Computed values

Formula; Space group; System; Functional; Result; experiment
monoclinic RhNiPt3; Cm; -; MACE-MPA-0 (machine-learned potential); V/N 14.6 A^3/atom; -
trigonal Ba3NbFe2O9; P-3m1; Mn_{Fe} defect, site fraction 1/4; PBEsol+DMFT; "maximum long-time d-shell magnetic moment in the paramagnetic phase 4.627 μ_B; instantaneous d-shell moment (maximum over sites) 4.665 μ_B"; -
(11-20)-oriented trigonal AuCuSnBi surface; P3m1; d_slab = 8.7 Å; PET-MAD-S 1.6 (machine-learned potential); specific surface energy 0.69 J/m²; -
trigonal In4N2PAs; P3m1; -; HISS; average DOS within approximately ±0.4 eV of the Fermi level 0.053 states/eV per atom; -
hexagonal MgZr4InC2; P-6m2; Zn_{In} defect, site fraction 1/4; LDA; average DOS within approximately ±0.4 eV of the Fermi level 0.614 states/eV per atom; -
zincblende beryllium telluride; -; -; SOGGA11-X; "calculated largest eigenvalue gap in the neighborhood of the Fermi level 4.583 eV; calculated E_LUMO − E_HOMO 4.583 eV"; band gap 2.8 eV (indirect)
AgNCO; Cmcm; neutral N vacancy, 32-atom cell; r²SCAN+D3(BJ)-ATM; "M_tot per cell 0.994 μ_B; maximum site-projected spin moment 0.145 μ_B"; -
SnHg3S4; I-42m; -; PBEsol; electron band mass 0.29 mₑ; -